H₂MnAsO₅ (C2/c, monoclinic), point defect v_H[0], supercell size: 36 atoms; PBEsol (remark: not the ground state); average nearest-neighbor outward relaxation at the defect site: 0.303 angstrom; maximum host-atom displacement Δr_max: 0.445 angstrom
SrScPd₂Al (I4̄m2, tetragonal), point defect v_Pd[0], supercell size: 25 atoms; r2SCAN; average nearest-neighbor outward relaxation at the defect site: 0.053 angstrom; maximum host-atom displacement Δr_max: 0.136 angstrom
ScRhNi₄ (F4̄3m, cubic), point defect v_Sc[0], supercell size: 24 atoms; r2SCAN; average nearest-neighbor outward relaxation at the defect site: -0.032 angstrom; maximum host-atom displacement Δr_max: 0.057 angstrom
MgLaGa₂Al (I4̄m2, tetragonal), point defect La_Mg[0], supercell size: 25 atoms; r2SCAN; average nearest-neighbor outward relaxation at the defect site: 0.184 angstrom; maximum host-atom displacement Δr_max: 0.185 angstrom